{"compound": "gaseous CrCp(CO)(NO)", "system": "name: carbonyl(cyclopentadienyl)(nitrosyl)chromium", "method": "binary-encounter-Bethe (BEB) theory on G0W0 levels//ωB97X-D3(BJ)", "remark": "not checked against measurements; spin-contaminated", "total electron-impact ionization cross section at 50 eV [Å²]": 20.3, "total electron-impact ionization cross section at 70 eV [Å²]": 21.9, "total electron-impact ionization cross section at 100 eV [Å²]": 21.9, "total electron-impact ionization cross section at 200 eV [Å²]": 18.1, "total electron-impact ionization cross section at 500 eV [Å²]": 11.1, "total electron-impact ionization cross section at 1000 eV [Å²]": 6.83}
{"compound": "P21/c monoclinic phase of Hf0.75Zr0.25O2 with Y dopants at 12.5% of cation sites and charge-neutralizing O vacancies at 3.12% of sites", "system": "zero stress, one Hf21Zr7Y4O62 special quasirandom structure (SQS)", "method": "r2SCAN+rVV10", "mean static dielectric constant at fixed strain": 17.6, "minimum principal value of the static relative permittivity tensor at fixed strain": 15.2, "intermediate principal component of the static permittivity tensor (clamped)": 18.0, "highest principal static relative permittivity at constant strain": 19.5}
{"compound": "hexagonal elemental ruthenium", "space_group": "P6_3/mmc, #194", "system": "complex of an interstitial N atom and a substitutional P_Ru defect, cell with 96 lattice sites, defect–defect distance 3.50 Å, 1 bridging host atom, N 6-fold coordinated to Ru", "method": "PBEsol on rescaled r2SCAN geometries", "remark": "not checked against measurements; the interaction reaches far, so further shells and periodic images may matter", "pair binding energy (positive when binding is favorable) [eV]": 0.113}
{"compound": "gas-phase dissociative ionization e⁻ + AlMe2(hmds) → AlMe(hmds)⁺ (rearranged) + CH3 + 2 e⁻", "system": "hmds: bis(trimethylsilyl)amido", "method": "B2GP-PLYP-D3(BJ)//ωB97X-D3(BJ)", "remark": "not checked against measurements", "reaction threshold energy from thermochemistry at 0 K [eV]": 8.87}
{"compound": "gas-phase abstraction TaH3Cp2 + Br → TaH2Cp2 + HBr", "method": "collision theory for hard spheres 5 Å across", "remark": "not checked against measurements; no saddle was found, and the real rate may be far lower; a second search found a slower path, over a saddle", "log10 of an upper bound on the high-pressure-limit rate coefficient in cm³ molecule⁻¹ s⁻¹ at 100 °C": -9.6, "log10 of an upper bound on the high-pressure-limit rate coefficient in cm³ molecule⁻¹ s⁻¹ at 200 °C": -9.5, "log10 of an upper bound on the high-pressure-limit rate coefficient in cm³ molecule⁻¹ s⁻¹ at 300 °C": -9.5, "log10 of an upper bound on the high-pressure-limit rate coefficient in cm³ molecule⁻¹ s⁻¹ at 400 °C": -9.4}
{"compound": "elementary step Si3H8* + Br* → SiH3SiH2SiH2* + HBr* on hexagonal MoSi2(10-11) with Si termination", "method": "r2SCAN+rVV10//rev-vdW-DF2", "remark": "the same calculation in rev-vdW-DF2 missed its lab check; the surface itself rearranges", "E_TS − E_IS, with the reactants adsorbed separately as the initial state [eV]": 1.98}
{"compound": "beta-Ga2O3", "space_group": "C2/m", "system": "Sr on Ga's site, on the Ga site with 6 O neighbours at a mean 2.00 Å, net spin 1 μB at charge +2 and 2 μB at charge +1", "method": "DD-r2SCAN", "remark": "the same atoms are lower as another defect; the spin is unsure; may be a broken-symmetry spin state", "generalized coordinate change ΔQ, charge states +2/+1 [amu^½ Å]": 2.56, "largest atomic displacement between the +2 and +1 charge states [angstrom]": 0.21}
{"compound": "orthorhombic rhodium monosilicide", "space_group": "Pnma, #62", "system": "vacancy-assisted hafnium migration, at a Rh lattice site with a paired Rh vacancy, cell axes ordered b < a < c", "method": "optB86b-vdW on r2SCAN geometries", "remark": "the same calculation in r2SCAN missed its lab check; may not be converged with the cell's size; an upper bound", "extrinsic diffusion activation energy (fixed vacancy concentration) [eV]": 2.39}